trigonal LuCu3P2 in P-3m1 was studied in HSE06 (remark: without LO-TO splitting), where its maximum zone-center phonon frequency (no LO-TO splitting) equals 295 cm-1.

hexagonal CrMoC2 in P-6m2 was studied in HSE06 (remark: without LO-TO splitting), where its maximum zone-center phonon frequency (no LO-TO splitting) equals 744 cm-1.

Within HSE06, rhombohedral NiMoCl6 in R-3 (remark: without LO-TO splitting) is found to have a maximum zone-center phonon frequency (no LO-TO splitting) of 354 cm-1.

L12 TiPd3 (-1.2% isotropic strain within the (111) plane) was studied in HSE06 (remark: without LO-TO splitting), where its maximum zone-center phonon frequency (no LO-TO splitting) equals 237 cm-1.

Within PET-MAD-S 1.6 (machine-learned potential), tetragonal TaV7 in I4/mmm (remark: without LO-TO splitting) is found to have a maximum zone-center phonon frequency (no LO-TO splitting) of 241 cm-1.

tetragonal TaWN in P4/nmm was studied in MACE-MPA-0 (machine-learned potential) (remark: without LO-TO splitting), where its maximum zone-center phonon frequency (no LO-TO splitting) equals 362 cm-1.

Within EAM (force field), rhombohedral Ti2Co3Mg2 in R3m (remark: doubtful: it relaxed to a cell whose proportions differ from the given one's by over 8%; without LO-TO splitting) is found to have a maximum zone-center phonon frequency (no LO-TO splitting) of 308 cm-1.

Within PBEsol, cubic ordered Mg0.75Hg0.25S in P-43m (remark: without LO-TO splitting) is found to have a maximum zone-center phonon frequency (no LO-TO splitting) of 345 cm-1.